monoclinic HfO<sub>2</sub>, defect pair of C on the O site and La on the Hf site, 4-fold Hf-coordinated O site, mean distance 2.20 Å, total magnetic moment 1 μB for q = 0 and 0 μB for q = -1
functional: r²SCAN
mass-weighted displacement ΔQ between the charge states (0/-1): 2.79 amu^½ Å
largest displacement of an atom between the charge states (0/-1): 0.14 Å

intermediate in the aqueous cleavage of the Si-O bond of SiF2-O in the ring SiF2O(SiH2O) (a cluster model of strained SiO2) by water (helped by H3PO4), 3 further explicit waters, etchant at 1 mol/L, associative path; at this point: adduct
functional: ωB97M-V/SMD//B3LYP-D4
Si-O Wiberg bond order (bond to the leaving group): 0.48
intrinsic atomic orbital charge on the central Si: 1.98 e
intrinsic atomic orbital charge on the leaving O: -1.01 e

the reaction CH3CH2I* → CH3CHI* + H* on Ir(111) precovered with 11.6 F per nm², 1.03 nm² cell
functional: harmonic transition-state theory on r2SCAN+rVV10//rev-vdW-DF2
remark: the same calculation in rev-vdW-DF2 missed its lab check on clean surfaces' barriers
log10 of the forward rate constant in s⁻¹ (200 °C): 5.4
log10 of the forward rate constant in s⁻¹ (300 °C): 6.5
log10 of the forward rate constant in s⁻¹ (400 °C): 7.3
log10 of the backward rate constant in s⁻¹ (300 °C, per site at unit coverages): 4.2

initially clean m-WO<sub>3</sub>(001) with substitutional S_O at an areal density of 5.5 nm⁻², 1.08 nm^2 surface supercell
functional: HSE06//r2SCAN+rVV10
shift of the vacuum level from the unmodified surface (against the potential deep in the slab): -0.85 eV

the reaction Hf(NH2)Cl* → Hf(HCl)(NH)* on Hf/N-terminated HfN(100)
functional: RPBE//rev-vdW-DF2
remark: this method puts whole depositions too far uphill
reaction energy (each species adsorbed separately): 3.26 eV

manganese-doped R3m InGaZnO<sub>4</sub> with a dopant concentration of 1.4×10²¹ cm⁻³ (11.1% of the gallium sites), ordered uncharged dopants in a crystal with separate gallium and zinc layers, r2SCAN-optimized lattice of the undoped material, spin-orbit effects ignored
functional: r²SCAN
remark: not checked against measurements; the valence band edge is ill-defined
calculated mean energy of the majority-spin impurity band in the gap (above the valence band edge): 0.17 eV
calculated bottom of the majority-spin impurity band in the gap (above the valence band edge): 0.10 eV
calculated top of the majority-spin impurity band in the gap (above the valence band edge): 0.22 eV
filling of the majority-spin impurity band in the gap: 100 %
share on Mn of the majority-spin impurity band in the gap: 51 %
share on Mn's neighbors of the majority-spin impurity band in the gap: 24 %

amorphous Ga-Zn oxide (Ga:Zn = 1:1), Zn atom (bonded to 5 O; 2.69 Å from the defect) at an O vacancy (charge 0; the missing O was bonded to 2 Ga and 1 Zn; nearest metals Ga at 1.2 Å, Ga at 1.7 Å, Zn at 2.7 Å, Ga at 3.1 Å and Zn at 3.3 Å)
functional: LAK on r2SCAN geometries
remark: such values missed their lab check; a learned potential made the glass
quadrupole coupling C_Q of ⁶⁷Zn: -30.0 MHz

monoclinic ZrO<sub>2</sub> in P2<sub>1</sub>/c, Tc on the Zr site, spin-polarized, total moment 0 μB at charge state +3 and 1 μB at charge state +2
functional: HISS
remark: the host also self-traps holes; such values missed their lab check
vertical photoionization energy (hole release from charge +3): 1.79 eV

alpha-Al2O3 in R-3c, Na on Al's site, net spin 2 μB at charge +2 and 3 μB at charge +1, in a metastable form at charge +1
functional: DD-r2SCAN
remark: the spin is unsure
transition level above valence band (+2/+1): 1.29 eV
transition level below conduction band (+2/+1): 8.86 eV

bulk Si (Fd-3m) containing Mn_Si defects at a site fraction of 1.56% (7.7×10²⁰ cm⁻³), periodic impurity array (q = 0), undoped r2SCAN latt. params., site sym. -43m, w/o SOC
functional: LAK on r2SCAN geometries
remark: not checked against measurements
band velocity relative to the undoped band's (corrected for the array's band folding, conduction band, at the level that one electron per dopant would reach): 0.94
spectral weight kept by the unfolded band (conduction band, at the level that one electron per dopant would reach): 84 %
share of the band on Mn (conduction band, at the level that one electron per dopant would reach): 14 %
share of the band on the replaced atom before doping (conduction band, at the level that one electron per dopant would reach): 1.6 %

epitaxial Al<sub>0.25</sub>Ga<sub>0.75</sub>N on GaN(0001) with no misfit strain relaxation, N atom (bonded to 3 Ga at 1.86 to 2.02 Å and 1 Al at 1.91 Å; 3.2 Å from the defect's centre; 6.0 Å into the Al0.25Ga0.75N from the interface at the Ga face (0001) of GaN) at an N vacancy (charge +3; 6.1 Å into the Al0.25Ga0.75N from the interface at the Ga face (0001) of GaN) in a stack
functional: PBEsol ΔSCF on HSE06 geometries
remark: atoms' shifts narrowly missed their lab check; one small model of the interface; the alloy is an ordered stand-in
core-level N 1s binding-energy shift (relative to the same atom without the defect): 1.16 eV
initial-state part of the N 1s shift (relative to the same atom without the defect): 1.31 eV
final-state (screening) part of the N 1s shift (relative to the same atom without the defect): -0.15 eV

hexagonal La<sub>2</sub>O<sub>3</sub>, defect pair of Al on the La site and a H interstitial defect, charge 0, spin 1/2, about C1 symmetry, nucleus: Al with 4 O at 1.79 to 1.80 Å, part of the defect, 4.08 Å from the atom with the most spin
functional: DD-PBE0 on HSE06 geometries
remark: this charge is never the stable one; the cell is far too small for this state; the isotropic part lacks core polarization
isotropic ²⁷Al hyperfine coupling a: 12.3 MHz
axial ²⁷Al hyperfine coupling b (A∥ = a + 2b): 0.27 MHz

amorphous oxide of In and Zn in the atomic ratio 1:2, In atom (neighbours O at 2.11, 2.11, 2.14 and 2.19 Å; H at 1.88 Å; nearest metal Zn at 2.88 Å; 1.88 Å from the defect) at interstitial H (charge -1; as H on metal; nearest metals In at 1.9 Å, Zn at 2.0 Å, In at 2.2 Å, In at 3.2 Å and In at 3.2 Å)
functional: r²SCAN
remark: not checked against measurements; a learned potential made the glass; usually not the lowest form at this charge; without the cell's charged background, about 0.2 eV higher per unit of positive charge; with the core hole its sign may differ
initial-state In 1s binding-energy shift (relative to its element's mean in the defect-free film): -0.01 eV
initial-state In 1s binding-energy shift (relative to the same atom without the defect): 0.11 eV

alpha-quartz SiO2 in P3221, Ge on Si's site next to interstitial K, charge 0, spin 1/2, about C1 symmetry, nucleus: Si with 4 O at 1.60 to 1.65 Å, 3.3 Å from the atom with the most spin
functional: r2SCAN on HSE06 geometries
remark: this charge is never the stable one
net spin on the atom (in its Voronoi cell): 0.004 electrons

the aqueous cleavage of the Si-O bond of SiF3-OZr(OH)3 (a cluster model of a silicate of Zr) by acid hydrolysis with H3O⁺, 3 further explicit waters, etchant at 1 mol/L, associative path
functional: r2SCAN-D4/SMD//B3LYP-D4
remark: this method missed its lab check; the change with temperature is unreliable; the metal has fewer neighbors than in many solids, so may react far more easily than its film; the metal may hold too few waters; forms with a further bridge, which can be much lower, were left out
log10 of the Eyring rate per bond in s⁻¹ (80 °C, 1 mol/L of etchant): 5.1
log10 of the Eyring rate per bond in s⁻¹ (160 °C, 1 mol/L of etchant): 6.1

amorphous oxide of In and Zn in the atomic ratio 2:1, O atom (neighbours In at 2.15 Å (which has 6 O), In at 2.17 Å (5 O), In at 2.28 Å (6 O), In at 2.37 Å (5 O); 2.5 Å from the defect) at an O vacancy (charge +2; the missing O was bonded to 3 In; nearest metals In at 2.3 Å, In at 2.7 Å, In at 2.8 Å, Zn at 2.9 Å and Zn at 3.0 Å)
functional: r²SCAN
remark: not checked against measurements; a learned potential made the glass; includes a lasting rearrangement of the glass; without the cell's charged background, about 0.2 eV higher per unit of positive charge; with the core hole its sign may differ
initial-state O 1s binding-energy shift (relative to its element's mean in the defect-free film): 0.05 eV
initial-state O 1s binding-energy shift (relative to the same atom without the defect): 0.44 eV

parallel bilayer CaCl<sub>2</sub> (CdI<sub>2</sub> prototype) in the eclipsed AA stacking AbC AbC, site letters run upward through the stack, cations lowercase and anions uppercase
functional: rev-vdW-DF2 with spin-orbit coupling
remark: not checked against measurements
calculated band gap: 5.43 eV

diamond cubic Si in Fd-3m, defect pair of a substitutional Bi atom and a C interstitial defect, spin-polarized, total moment 1 μB at charge state 0 and 0 μB at charge state -1
functional: DD-r2SCAN + one-dimensional multiphonon theory with HSE06 coupling
remark: other routes probably dominate; such values missed their lab check badly, and real capture can be far faster
direct multiphonon capture cross-section at 300 K (electron capture at charge 0): 6.7e-17 cm²

2H-MoSe<sub>2</sub>, vanadium on the Mo site, chemical potentials referenced to the elemental phases
functional: HSE
remark: a hybrid suits this metal reservoir poorly; not checked against measurements
formation energy with Fermi level in mid gap: -0.42 eV
most stable charge with Fermi level in mid gap: -1 e
formation energy with Fermi level at valence band top (charge -1): 0.29 eV

O interstitial near the amorphous Al<sub>2</sub>O<sub>3</sub>/amorphous In<sub>3</sub>GaZn<sub>2</sub>O<sub>8</sub> interface, a-In<sub>3</sub>GaZn<sub>2</sub>O<sub>8</sub>, 2.4 Å from interface 1, neighbours 2 Ga + 1 O at q = +2, 2 Ga + 1 Zn at q = -2
functional: TASK
remark: one site in one model; the defect moves or rebonds away from this site; not converged with the cell's size; the same calculation in HSE06 missed its lab check
effective correlation energy U (charge +1): 0.67 eV

w-Al<sub>0.67</sub>Sc<sub>0.33</sub>N(0001) capacitor (Mo(110) electrodes, shorted, V = 0), 8 cation planes thick, ordered alloy with zigzag chains of the rarer cation, bcc Mo strained to fit the film, single domain, with Si in place of all the outermost cations at its top interface, polarized toward the top interface
functional: r2SCAN+rVV10
remark: not checked against measurements
shift of the top interface's electron barrier from the stoichiometric interface's: 0.62 eV

β-Si<sub>3</sub>N<sub>4</sub>(0001) (NH<sub>2</sub>: 6.0 nm⁻², NH: 6.0 nm⁻²), band of the rock of NH2 bonded to Si (the higher in wavenumber of 2 such; 2 modes per cell) at the reacting site after the step Ru(chd)(CO)3 → Ru(chd)(CO)2* + CO (chd = 1,3-cyclohexadiene), supercell cross-section 1.5 nm²
functional: GGA-PBEsol
remark: such values missed their lab check in r2SCAN+rVV10; the product may have lower forms; less sure, as it couples to atoms that were held
harmonic wavenumber (intensity-weighted mean): 857 cm-1

aqueous-phase reaction of HF plus H<sub>3</sub>O⁺ with the zirconium silicate model cluster Zr(OSiH<sub>3</sub>)<sub>2</sub>(OH)–OSiH<sub>3</sub> that breaks the Zr–O bond, 3 extra explicit H2O, [etchant] = 1 M (pre-associated), not the lowest path found, metal first coordinates the incoming group
functional: PBE0-D3(BJ)/SMD//B3LYP-D4
remark: this method missed its lab check; the metal has fewer neighbors than in many solids, so may react far more easily than its film; the metal may hold too few waters; ωB97M-V's barriers on metals are below measured ones; forms with a further bridge, which can be much lower, were left out
Gibbs energy barrier at 25 °C (largest rise from the reactants or any minimum reached first): 36.3 kJ/mol

amorphous oxide with a metal composition of In:Ga:Zn = 5:1:3, Ga atom (bonded to 4 O; 3.65 Å from the defect) at an O vacancy holding one H (charge -1; as H on metal; the missing O was bonded to 2 In and 2 Zn; nearest metals Zn at 1.7 Å, Zn at 2.0 Å, In at 2.3 Å, In at 2.4 Å and Ga at 3.5 Å)
functional: LAK on r2SCAN geometries
remark: such values missed their lab check; a learned potential made the glass; it may ionize in a larger cell; metals trap two of the electrons, and in HSE06 such forms are almost never as stable as charge +1
quadrupole coupling C_Q of ⁷¹Ga: -6.6 MHz